Calculated properties

Formula & Space group & Method & Modulus of elasticity in shear [GPa] & Young's modulus [GPa] & Poisson's ratio ν & Mass per unit volume [g/cm^3] & Bulk modulus [GPa] & A^U \\
\hline
Ru$_{4}$Bi$_{3}$YO$_{14}$ & R-3m & r²SCAN & 89.8 & 233 & 0.30 & 8.20 & 192 & 0.02 \\
cubic Er4NiGa12 & Im-3m & r²SCAN & 60.0 & 147 & 0.23 & 8.60 & 89.1 & 0.01 \\